Simulation summary

ωB97M-V/SMD//B3LYP-D4 predicts that the second intermediate in the aqueous cleavage of the Ge-Si bond of GeH3-SiH3 (a cluster model of SiGe) by F⁻ with NH4⁺ (3 further explicit waters, etchant at 1 mol/L, its parts already together, direct path with no adduct; at this point: with the bond broken and a new group on the center) has an intrinsic atomic orbital partial charge on the central germanium atom of 0.84 e and a q_IAO(leaving Si) of -0.28 e. DD-PBE0 on HSE06 geometries gives Ag on C's site in C (Fd-3m) (charge +2, spin 1/2, about C3v symmetry, nucleus: C with 4 C at 1.52 to 1.55 Å, 2.25 Å from the atom with the most spin, mean of 3 alike) an isotropic ¹³C hyperfine coupling constant of 34.5 MHz, a ¹³C anisotropic hyperfine parameter b (A∥ = a + 2b) of 5.34 MHz and a spin-up minus spin-down electron count in the atom's Voronoi cell of 0.041 electrons. G0W0@ωB97X-D3(BJ)//ωB97X-D3(BJ) gives gaseous MgH(NMe2) (name: (dimethylamido)hydridomagnesium) an ionization energy of occupied level 1, counted from the highest, degenerate levels grouped of 7.8 eV. hybrid DFT (HSE06) predicts that Cd on Zn's site in wurtzite ZnO (P63mc) (in its lowest form at each charge) (remark: not checked against measurements) has a defect relaxation volume for q = 0 of 7.5 Å3, a slope of the defect formation energy versus biaxial strain in the (001) plane (tensile positive) for charge state 0 of -76 meV/% and a formation energy change per unit tensile strain under [100] uniaxial stress, defect charge 0 of -22 meV/%. optB86b-vdW on r2SCAN geometries predicts that Na solute in hexagonal hafnium diboride (P6/mmm) (element-rich limits at μ_i = μ_i(pure element) or where a vacancy formation energy reaches zero, other compounds neglected) (remark: the same calculation in r2SCAN missed its lab check; may not be converged with the cell's size; this route is in doubt) has a Q (V_Hf mechanism, equilibrium, Hf-rich, from the most stable site) of 10.66 eV and a B-rich equilibrium activation enthalpy of diffusion via V_Hf, with its most stable site as the zero of energy of 7.54 eV. DFT-PBEsol gives a single Mo atom adsorbed at an A-type, square-microfaceted step of Pt(111) (remark: the same calculation in r2SCAN+rVV10 missed its lab check on metal adatoms; the adatom is metastable, as it's lower once it enters or rearranges the surface; functionals disagree on its spin) an adatom adsorption energy at the lower step edge, referenced to the isolated atom (negative if bound) of -6.832 eV. PBEsol on r2SCAN geometries gives La on Ta's site in amorphous Ir45Ta55 (mean over sites) (remark: not checked against measurements; a learned potential made the glass; only 2 sites gave a value) a substitution energy with bulk La and bulk Ta as reference states of 2.83 eV. PBE0-D3(BJ)//ωB97X-D3(BJ) gives the gas-phase ligand exchange between Pt(acac)2 and SiH2Cl2 yielding PtH(acac) and SiHCl2OC(CH3)(CHC(CH3)(O)) (acac: acetylacetonate) (remark: not checked against measurements) an enthalpy of activation at 298 K (singlet pathway, from separated reactants) of 99.8 kJ mol⁻¹. HSE06 + one-dimensional multiphonon theory predicts that Cd on Sn's site in rutile SnO2 (P42/mnm) (net spin 2 μB at charge 0 and 1 μB at charge -1) (remark: the carrier changes its orbital on the way; other routes probably dominate; depends on where the coupling is taken; such values missed their lab check badly, and real capture can be far faster) has a hole capture cross-section σ_p at 300 K via direct multiphonon emission, defect charge q = -1 before capture of 7.5e-19 cm², a hole capture cross-section σ_p at 150 K via direct multiphonon emission, defect charge q = -1 before capture of 1e-18 cm², a hole capture cross-section σ_p at 450 K via direct multiphonon emission, defect charge q = -1 before capture of 7.1e-19 cm², a C_p (300 K, direct multiphonon capture, defect charge q = -1 before capture) of 7.5e-12 cm³/s and a thermal activation energy of σ_p near 300 K, hole capture by the defect in charge state -1 of -0.01 eV. DFT (r2SCAN) gives N on O's site in amorphous In-Ga-Zn oxide (In:Ga:Zn = 2:2:1) (at an O site originally bonded to Ga at 1.85 Å, Ga at 1.86 Å, In at 2.25 Å) (remark: a learned potential made the glass; not checked against measurements, and a related check on crystals missed; the RPA puts such levels lower in energy; one site in one model; includes a lasting rearrangement of the glass) an E_c − ε(-1/+1) of 0.34 eV. LAK ΔSCF on r2SCAN geometries predicts that an O atom (bonded to 4 Hf at 2.04 to 2.56 Å; 3.2 Å from the defect's centre; 4.5 Å into the amorphous HfO2 from the electrode's outer plane) at F on O's site (1.8 Å into the amorphous HfO2 from the electrode's outer plane) in a stack of amorphous HfO2 sandwiched between Ti3AlC(001) electrodes (remark: atoms' shifts narrowly missed their lab check; one small model of the interface; the stack's own moments are left out) has a defect-induced shift in the O 1s binding energy of the same atom of 0.16 eV. r2SCAN+rVV10 predicts that a freestanding 5-cation-layer (001) slab cleaved from bulk C2/m β-Ga2O3 (pristine surface, indexed using lattice parameters 12.2, 3.0 and 5.8 Å) (remark: not checked against measurements) has a d_2,3 (cation layers numbered from the higher-E_vac surface) of 2.981 Å. DD-PBE0 on HSE06 geometries gives Cu on the Mg site in magnesia (charge 0, spin 1/2, about D4h symmetry, nucleus: Mg with 6 O at 2.06 to 2.11 Å, 4.22 Å from the atom with the most spin, mean of 4 alike) a magnesium-25 quadrupole coupling constant eQV_zz/h of -1.87 MHz and a spin-up minus spin-down electron count in the atom's Voronoi cell of 0.001 electrons. HSE06 on r2SCAN geometries gives an O atom (bonded to 3 In and 1 Zn; 3.34 Å from the defect) at an O vacancy holding two H (charge +2; as one H on metal and a hydroxyl; the missing O was bonded to 4 In; nearest metals In at 2.1 Å, In at 2.3 Å, In at 2.3 Å, In at 2.7 Å and Zn at 3.7 Å) in amorphous In-Zn oxide (In:Zn = 2:1) (remark: such values missed their lab check; a learned potential made the glass) a ¹⁷O NMR quadrupolar coupling parameter C_Q of 3.48 MHz. DFT (r2SCAN) predicts that an O atom (bonded to 2 In and 1 Ga; 3.02 Å from the defect) at an O vacancy holding one H (charge -1; as H on metal; the missing O was bonded to 2 In and 1 Ga; nearest metals In at 1.9 Å, In at 2.0 Å, Ga at 2.8 Å, In at 3.4 Å and In at 3.4 Å) in amorphous ternary oxide containing indium and gallium in a mole ratio of 2 to 1 (remark: such values missed their lab check; a learned potential made the glass; it may ionize in a larger cell; metals trap two of the electrons, and in HSE06 such forms are almost never as stable as charge +1; includes a lasting rearrangement of the glass) has a ¹⁷O NMR quadrupolar coupling parameter C_Q of 3.28 MHz and a quadrupolar asymmetry of 0.85. HSE06 at r2SCAN's lattice gives a defect pair of Si on the Hf site and W on the Hf site in HZO (Pc) (polar orthorhombic phase, alternating Hf and Zr (001) layers, charge state +2, C1 symmetry) a mean Si–O distance over 4 neighbors of the defect Si atom in a 96-site cell with one k-point of 1.659 Å. HISS predicts that N on O's site in Cu2O (Pn-3m) (net spin 2 μB at charge +1 and 1 μB at charge 0) (remark: such values missed their lab check) has a structural relaxation energy of the q = +1 state from the atomic positions of the q = 0 state of 0.11 eV, a Huang–Rhys S of the final charge state +1 after a vertical transition at the geometry of charge state 0 of 8.6, a ħΩ (charge +1, +1/0 configuration coordinate) of 9 meV, a structural relaxation energy of the q = 0 state from the atomic positions of the q = +1 state of 0.12 eV, a Huang–Rhys S of the final charge state 0 after a vertical transition at the geometry of charge state +1 of 10 and a ħΩ (charge 0, +1/0 configuration coordinate) of 9 meV. G₀W₀@r2SCAN + r2SCAN+rVV10 relaxation energies gives As on the Se site in tetragonal MgZnSe2 (P-4m2) (alloy with ordered site occupancies) (remark: a charge may not be stable; an unsure finite-size correction; the host's gap may be too narrow; not converged with the cell's size; not checked against measurements) an ε(+2/+4) − E_v of 0.39 eV. r2SCAN+rVV10 gives a C atom (in C9H24N3Zr; bonded to 3 H and N; one of 3 alike) of the adsorbed product of the step N-H* + Zr(NEtMe)4 → N-Zr(NEtMe)3* + HNEtMe on β-Si3N4(0001) surface with 6.0 NH2 and 6.0 NH groups per nm² (θ = 0.67 nm⁻²) (remark: the product may have lower forms) a d_min(C–H) of 1.09 Å, a largest bond length d(C–H) of 1.10 Å, a C–N bond length of 1.46 Å and a height z (z = 0 at the top heavy atom of the adsorbate-free surface) of 2.8 Å. PBE0-D3(BJ)/SMD//B3LYP-D4 with no outer waters gives ligand substitution in water ([Co(C2O4)(H2O)4]⁺ + C2O4²⁻ ⇄ [Co(C2O4)2(H2O)2]⁻ + 2 H2O) (ligand, in any protonation state: oxalate) (remark: the same calculation in ωB97M-V/SMD missed its lab check; the method's mean absolute error on like measurements is 10.0 log units) a log10 of the complex formation constant at 25 °C of 23.2. hybrid DFT (HSE06) predicts that Ru on the Al site in luzonite Ga3AlAs4 (alloy with ordered site occupancies) (remark: less sure for a partly filled d or f shell) has an ε(0/+1) − E_v of 0.75 eV, an E_c − ε(0/+1) of 0.93 eV, an ε(-1/0) − E_v of 1.18 eV and an E_c − ε(-1/0) of 0.49 eV. r2SCAN+rVV10 gives the ligand transfer F* + Zn(CH3)2 → CH3* + ZnF(CH3), which hands CH3 to a top In atom (originally bonded to 3 O and 3 F) on fluorinated bixbyite In2O3(111), with 3.4 F per nm² (1.78 nm² cell) a C-In distance of the newly formed bond in the product of 2.20 Å. HISS + one-dimensional multiphonon theory with HSE06 coupling gives Zn on Ti's site in anatase TiO2 (I41/amd) (net spin 2 μB at charge +2 and 1 μB at charge +1) (remark: the same atoms are lower as another defect; the host also self-traps holes; from an extrapolated curve; such values missed their lab check badly, and real capture can be far faster) a hole capture cross-section σ_p at 300 K via direct multiphonon emission, defect charge q = +1 before capture of 1.3e-15 cm². DFT (r2SCAN) predicts that the recoil ejection of O from the surface of bare amorphous Al2O3 (kick along the outward normal to the O atom, which has 3 O-Al bonds to the surface and lies 0.71 Å below the highest atom, 1.11 nm² cell at 0 K) (remark: not checked against measurements; a learned potential made the glass) has an unrelaxed binding energy of O (cost of removal as a neutral atom, all atoms fixed) of 9.21 eV. RPBE ΔSCF on r2SCAN+rVV10 geometries predicts that a Ge atom (in GeH3; bonded to 3 H, and to 4 Cu of the surface) of reacted GeH4 (split into GeH3 (on Cu) and H (on Cu)) on clean Cu(100) (θ = 0.99 nm⁻²) (remark: its lab check passed, but had no case like this; a 3p hole stands in for the 3d one; other products may be lower) has a Ge 3d5/2 binding energy (referenced to the Fermi level, calibrated to one measured line) of 29.69 eV. r2SCAN + harmonic transition-state theory gives F interstitial migration in hexagonal Ti2AlC (P6_3/mmc) (transport along [001], the axis of lowest mobility) (remark: not checked against measurements; one saddle of the network is mostly a move of host atoms, with an assumed prefactor) a log10 of the diffusion coefficient in m²/s at 100 °C of -75.8, a log10 of the diffusion coefficient in m²/s at 400 °C of -44.4, a log10 of the diffusion coefficient in m²/s at 800 °C of -29.9, an activation energy for diffusion from the Arrhenius slope at 400 °C of 5.21 eV and a base-10 logarithm of the Arrhenius prefactor for diffusion in m²/s at 400 °C of -5.4. transition-state theory on PBEsol predicts that a single Ti adatom at a close-packed step on the Ta(110) surface (remark: the same calculation in r2SCAN+rVV10 missed its lab check on barriers; functionals disagree on its spin; the prefactor is assumed, and may be tenfold off) has a rate constant k(25 °C) per path for descent of the step by the exchange mechanism of 110 s⁻¹, a rate constant k(100 °C) per path for descent of the step by the exchange mechanism of 13000 s⁻¹, a rate constant k(250 °C) per path for descent of the step by the exchange mechanism of 3e+06 s⁻¹ and a rate constant k(400 °C) per path for descent of the step by the exchange mechanism of 6.1e+07 s⁻¹. DFT (r2SCAN) gives Cr at the Σ11 (113)[1-10] STGB in bcc Mo (0.99 nm² per solute atom) (remark: only its sign was checked against measurements) a Rice-Wang embrittlement energy per solute atom, signed negative for embrittlers and positive for cohesion enhancers, solute at its lowest-energy site on either fracture surface of 0.09 eV and a change in ideal work of separation per area, solute in its most stable free-surface site on either side of 0.01 J m⁻². DD-RSH-CAM predicts that Ru on the Mg site in cubic MgZn3Se4 (P-43m) (alloy with ordered site occupancies) (remark: less sure for a partly filled d or f shell) has an ε(-1/0) − E_v of 2.48 eV and an E_c − ε(-1/0) of 0.89 eV. r2SCAN+rVV10//rev-vdW-DF2 predicts that the step Zn(N,N'-dimethylacetamidinate)* → Zn* + N,N'-dimethylacetamidinate* on Co(0001) (Me-amd: N,N'-dimethylacetamidinate) (remark: the same calculation in rev-vdW-DF2 missed its lab check; the saddle has no imaginary mode on a rigid slab) has an activation energy from the adsorbed reactant of 0.18 eV. ωB97M-V/C-PCM//B3LYP-D4 gives aqueous Si-B bond cleavage of SiF3-BH3⁻ (boron-doped silicon cluster model) by HF2⁻ (associative attack at 1 molar etchant, with 3 more water molecules included explicitly) (remark: this method missed its lab check; continuum solvation is poor at so high a charge) a free energy of the pre-reaction complex with respect to the isolated reactants at 25 °C of 40.8 kJ mol⁻¹, a Gibbs free energy of the first transition state (Si-F bond formation and H transfer) relative to the separated reactants at 25 °C of 74.6 kJ mol⁻¹, a ΔG(INT1, adduct) at 25 °C relative to separated reactants of 73.0 kJ mol⁻¹, a ΔG(separated reactants → TS2) at 25 °C (H transfer) of 117.7 kJ mol⁻¹, a ΔG of the second intermediate vs. separated reactants (adduct, 25 °C) of 21.6 kJ mol⁻¹ and a Gibbs free energy change from the isolated reactants to transition state 3 (silicon–boron bond scission) at 25 °C of 52.5 kJ mol⁻¹. DD-PBE0 on HSE06 geometries gives a N antisite on the Ga site in gallium(III) nitride (q = -2, S = 1, approximate C1 symmetry) (remark: such values missed their lab check; the state is in doubt; the ground state is unsure; not corrected for spin contamination) a spin-spin contribution to the zero-field splitting D of 21253 MHz and a magnitude of the transverse zero-field splitting from dipolar spin-spin coupling alone of 655 MHz.